Simulation summary

Crystal & Space group & Case & Functional & Remark & Result \\
\hline
triclinic Bi$_4$Ru$_2$O$_{11}$ & P$\bar{1}$ & - & DFT (r2SCAN) & - & net moment 0.0 μB per atom \\
NaNb3O8 & Ibam & (101) surface, ending in half a plane of O over O, from the bulk band edges & hybrid DFT (HSE06) & - & electron affinity 5.1 eV \\
orthorhombic strontium stannate & Pnma & point defect Li$_{\mathrm{Sr}}$ & r2SCAN with HSE06 band edges & - & transition level above valence band (0/-1) 0.75 eV; transition level below conduction band (0/-1) 2.78 eV \\
Ba3Ta2VO9 & P-3m1 & (0001) surface, ending in half a plane of V over Ba, from the bulk band edges & r2SCAN+U & - & electron affinity 1.2 eV \\
calcium ferrite-type magnesium aluminate & Pnma & point defect F$_{\mathrm{O}}$, growth environment most conducive to this defect, lattice site 4c (0.09, 0.25, 0.57) & r2SCAN with HSE06 band edges & further charges may be stable & formation energy with Fermi level at valence band top (charge +1) -3.64 eV; formation energy with Fermi level at valence band top (charge -1) 11.04 eV \\
Zn2Ti3O8 & P4332 & Ti on Zn's site & hybrid DFT (HSE06) & further charges may be stable & transition level above valence band (+2/+1) 3.87 eV; transition level below conduction band (+2/+1) 0.54 eV \\
tetragonal TiSn$_2$O$_4$ & P4$_2$/mbc & neutral point defect V$_{\mathrm{Sn}}$, tin chemical potential at its upper limit & DFT (r2SCAN) & - & defect formation energy 2.9 eV \\
tetragonal Sr$_2$MgPt$_4$Sn$_3$ & P$\bar{4}$m2 & (101) facet, terminated by a half layer of Sr, with PtSn beneath and, on the other side, terminated by a half layer of Sr, with MgPt beneath & DFT (r2SCAN) & - & mean surface energy 0.93 J/m²; mean tensile surface stress averaged over directions 1.3 N/m \\
Ag2ZnSiS4 & Pmn21 & F on S's site, site 2a at 0 0.39 0.85 & r2SCAN with HSE06 band edges & - & transition level above valence band (+1/-1) 1.88 eV; transition level below conduction band (+1/-1) 0.66 eV \\
2H-aluminum nitride & - & Ca$_{\mathrm{Al}}$–V$_{\mathrm{N}}$ complex & hybrid DFT (HSE06) & - & transition level above valence band (-1/-2) 5.23 eV; transition level below conduction band (-1/-2) 0.37 eV \\
tetragonal Cu$_2$GaBS$_4$ & I$\bar{4}$ & point defect H$_{\mathrm{i}}$ & hybrid DFT (HSE06) & - & transition level above valence band (+1/-1) 1.19 eV; transition level below conduction band (+1/-1) 1.89 eV \\
cubic La$_3$AlC & Pm$\bar{3}$m & (111) facet, C-terminated, with La$_3$Al beneath & DFT (r2SCAN) & - & work function 2.8 eV \\